DFT results

AlSr₂SbTe₅ in #36, at 300 K; r2SCAN+rVV10; median phonon mean free path for heat conduction: 11 nm; median velocity of the phonons responsible for heat conduction: 1.4 km/s; median lifetime of heat-carrying phonons: 7.6 ps